With HSE06, we obtain for a Re atom occupying a Ga lattice site in gallium nitride (GaN) (charge +2, spin 1, about C3v symmetry, nucleus: Ga with 4 N at 1.92 to 2.02 Å, 3.25 Å from the atom with the most spin, mean of 6 alike) a quadrupole coupling eQVzz/h of ⁶⁹Ga of 28.5 MHz, a field-gradient asymmetry η of 0.21, a net spin on the atom (in its Voronoi cell) of 0.014 electrons, a net s spin on the atom (in its PAW sphere) of 0.004 electrons, a net p spin on the atom (in its PAW sphere) of 0.010 electrons and a net d spin on the atom (in its PAW sphere) of 0.001 electrons.
Calculations on Ga on Ti's site next to a vacancy of O in rutile TiO2 (P42/mnm) (charge +2, spin 1/2, about C1 symmetry, nucleus: Ga with 5 O at 1.84 to 2.02 Å, part of the defect, 2.02 Å from the atom with the most spin) with DD-PBE0 on HSE06 geometries yield a quadrupole coupling eQVzz/h of ⁶⁹Ga of 26.7 MHz and a net spin on the atom (in its Voronoi cell) of -0.008 electrons.
Calculations on the Li-Fe pair (Li_Ga–Fe_Ga) in beta-gallium oxide (charge -1, spin 2, on the Ga site with 4 O at a mean 1.84 Å and the Ga site with 6 O at a mean 2.00 Å, about C1 symmetry, nucleus: Ga with 6 O at 1.93 to 2.07 Å, 3.03 Å from the atom with the most spin) with r2SCAN on HSE06 geometries yield a quadrupole coupling eQVzz/h of ⁶⁹Ga of 18.3 MHz and a net spin on the atom (in its Voronoi cell) of 0.009 electrons.